We ran r2SCAN+D3(BJ) on In substituting for W in WMo3Se7Te [P3m1] (1 in 4) (remark: doubtful) and found that its net μ_spin per cell is 0.111 Bohr magnetons and its highest spin moment of any atom is 0.020 Bohr magnetons. When a Mn-on-Co substitution (Mn_Co) in palladium cobalt germanide PdCoGe [#189] (1-in-9 replacement) is calculated with HSE06 (remark: not the ground state; doubtful: it relaxed to a cell whose proportions differ from the given one's by over 8%), the average DOS within approximately ±0.4 eV of the Fermi level is 0.250 states/eV per atom, the spin polarization around the Fermi energy is -1.57 %, the net μ_spin per cell is 18.12 Bohr magnetons and the highest spin moment of any atom is 4.035 Bohr magnetons. We ran PBEsol on a Mg-on-Mn substitution (Mg_Mn) (site 1 of 2) in Mn-Ni compound Mn3Ni [#139] (1-in-24 replacement) (remark: doubtful) and found that its lattice parameter a is 3.509 Å, its length of lattice vector c is 6.964 Å, its average distance from the dopant site to its 12 nearest neighbors is 2.550 Å and its ΔV_atom/V_atom is 1.787 %. We ran MACE-MPA-0 (machine-learned potential) on LaY3In2 [Pmc21] and found that its lowest zone-center optical phonon frequency (negative if imaginary) is 28.35 cm-1. We ran LDA on Nb2CuCS2 [#156] and found that its average DOS within approximately ±0.4 eV of the Fermi level is 0.282 states/eV per atom. We ran optB86b-vdW on a neutral In-on-As antisite (site 6 of 7) in In5Al2As7 [P1] (28-atom cell) (remark: doubtful) and found that its net μ_spin per cell is 0.369 Bohr magnetons and its highest spin moment of any atom is 0.055 Bohr magnetons. When the Y-Au-Ag compound Y6AuAg5 [#10] is calculated with r2SCAN, the calculated bandgap is 0.00 eV. We ran LDA on Sb substituting for Se (site 3 of 7) in InGa7TeSe7 [P3m1] (1 in 21) (remark: doubtful: it includes the strain energy of another functional's geometry) and found that its substitution energy E_sub is 1.67 eV. When neutral antisite Au on the Ga sublattice (Au_Ga) in Sr-Au-Ga compound Sr2Au3Ga [#25] (24-atom host supercell) is calculated with r2SCAN, the average DOS within approximately ±0.4 eV of the Fermi level is 0.473 states/eV per atom. When Ag3AsSe4 (100) [#31] (slab thickness = 11.9 Å) is calculated with PBEsol, the electron affinity (EA) is 4.55 eV. We ran vdW-DF3-opt2 on a free-standing 2D crystal of SnGeO3 [#14] (number of layers: 1) and found that its ionization potential (IP) is 6.13 eV. We ran HSE06 on the (110) surface of Y5PtZn4 [P4/mmm] (5.0 Å film) and found that its calculated bandgap is 0.00 eV. When the (110) surface of PtPd2Cu [Cmcm] (10.8 Å film) is calculated with r2SCAN+rVV10, the vacuum work function is 5.05 eV. We ran HSE06 on Ag2HgGeSe2Te2 (110) [#42] (slab thickness = 12.3 Å) (remark: doubtful: it includes the strain energy of another functional's geometry) and found that its surface energy is 0.29 J/m². We ran LDA on a neutral vacancy on the Ag sublattice (V_Ag) in Ag3TaSSe3 [#160] (vs. pure elements, 32 atoms/cell) (remark: doubtful: it includes the strain energy of another functional's geometry) and found that its E_f is 1.14 eV. When a neutral vacancy on the Ba sublattice (V_Ba) (next to 8 Ba) in Ba-Sr compound Ba5Sr4 [#139] (27-atom host supercell) is calculated with r2SCAN+SOC, the average DOS within approximately ±0.4 eV of the Fermi level is 1.525 states/eV per atom.